{"formula": "amorphous InGaZnO4", "case": "Zn atom (with a share of the trapped electrons; neighbours O at 1.94, 1.99 and 1.99 Å; nearest metal In at 2.58 Å; 2.2 Å from the defect) at an O vacancy holding one H (charge -1; as H on metal; the missing O was bonded to 1 In and 3 Zn; nearest metals In at 1.4 Å, Zn at 2.2 Å, Zn at 2.4 Å, Zn at 3.0 Å and In at 3.2 Å)", "xc": "DFT-r2SCAN", "remark": "not checked against measurements; a learned potential made the glass; metals trap two of the electrons, and in HSE06 such forms are almost never as stable as charge +1; includes a lasting rearrangement of the glass; without the cell's charged background, about 0.2 eV higher per unit of positive charge; with the core hole its sign may differ", "initial-state Zn 1s core-level binding energy shift relative to the Zn average in the defect-free film [eV]": 0.20, "Zn 1s binding energy shift in the initial-state approximation, relative to the same atom without the defect [eV]": 0.09}